{"formula": "La2NbAsO8", "sg": "I-4m2", "xc": "DFT-r2SCAN", "remark": "without LO-TO splitting", "highest zone-center phonon frequency [cm⁻¹]": 883}
{"formula": "polonium dioxide (PoO2)", "sg": "Fm-3m", "case": "under biaxial strain of +3% in the (001) plane", "xc": "PET-MAD-S 1.6+D3(BJ) (machine-learned potential)", "remark": "without LO-TO splitting", "highest zone-center phonon frequency [cm⁻¹]": 473}
{"formula": "MoNi3", "sg": "Pmmn", "xc": "DFT-r2SCAN", "remark": "without LO-TO splitting", "highest zone-center phonon frequency [cm⁻¹]": 276}
{"formula": "GeGaAsTe", "sg": "P3m1", "xc": "PET-OMAD-S+D3(BJ) (machine-learned potential)", "remark": "doubtful: it relaxed to a cell whose proportions differ from the given one's by over 8%; without LO-TO splitting", "highest zone-center phonon frequency [cm⁻¹]": 298}